Calculated properties

V2O5H3 (Cm) by r²SCAN+U+rVV10 → magnetic moment 0.0 Bohr magnetons per atom
V2Te2O9 (Fdd2) by r2SCAN → magnetic moment 0.0 Bohr magnetons per atom
Cd(H2PO3)2·H2O (P-1) by r²SCAN+rVV10 → magnetic moment 0.0 Bohr magnetons per atom
Ca3Ti2O7 (I4/mmm) by HSE06 → magnetic moment 0.0 Bohr magnetons per atom
Te6O11Cl2 (Cmcm) by r²SCAN+rVV10 → magnetic moment 0.0 Bohr magnetons per atom
SnCd2Ag2Se5 (C2/m) by r²SCAN+rVV10 → magnetic moment 0.0 Bohr magnetons per atom
CuAl2O4 (Fd-3m) by r2SCAN (remark: the magnetic order is undecided) → magnetic moment 0.0 Bohr magnetons per atom
Rh6Dy2B (Fm-3m) by r2SCAN (remark: 4f moments left out) → magnetic moment 0.0 Bohr magnetons per atom
AlSiTe3 (P-31m) by r²SCAN+D4 → magnetic moment 0.0 Bohr magnetons per atom
SmY15O24 (C2) by r2SCAN (remark: 4f moments left out) → magnetic moment 0.0 Bohr magnetons per atom
rock-salt VC (Fm-3m) by r2SCAN → magnetic moment 0.0 Bohr magnetons per atom
Ti8La7SrSb8O48 (C2) by r²SCANh (remark: the magnetic order is undecided) → magnetic moment 0.0 Bohr magnetons per atom
ZnPd4 (R-3m) by r²SCAN+rVV10 (remark: the magnetic order is undecided) → magnetic moment 0.0 Bohr magnetons per atom
Sc3Ru4Al (Pmmm) by r2SCAN → magnetic moment 0.0 Bohr magnetons per atom
Zr2HfN4 (Cmc2_1) by r2SCAN → magnetic moment 0.0 Bohr magnetons per atom
RhMn2Te6 (C2/m) by r²SCAN+rVV10 → magnetic moment 0.7 Bohr magnetons per atom
WRb2Se4 (Pnma) by r²SCAN+rVV10 → magnetic moment 0.0 Bohr magnetons per atom
Zn4La (I4/mmm) by r²SCAN+rVV10 → magnetic moment 0.0 Bohr magnetons per atom
Fe4MnTi (F-43m) by r2SCAN → magnetic moment 1.9 Bohr magnetons per atom
Co2CaSi3 (Cmcm) by r²SCAN+rVV10 → magnetic moment 0.0 Bohr magnetons per atom
Ta2WTe6 (C2/m) by r²SCAN+rVV10 → magnetic moment 0.0 Bohr magnetons per atom
natroxalate (Na2C2O4) by r²SCAN+rVV10 → magnetic moment 0.0 Bohr magnetons per atom
ThCd3 (P63/mmc) by r2SCAN → magnetic moment 0.0 Bohr magnetons per atom
GaMg6Ge2 (Immm) by r2SCAN → magnetic moment 0.0 Bohr magnetons per atom